Calculated properties

## InGa5P4As2 (P3m1)
r2SCAN results
density ρ: 4.649 g/cm^3
average distance from each atom to its closest neighbor: 2.399 Å
lattice parameter a: 3.951 Å
c: 19.48 Å
average distance from the Ga site to its 4 nearest neighbors: 2.404 Å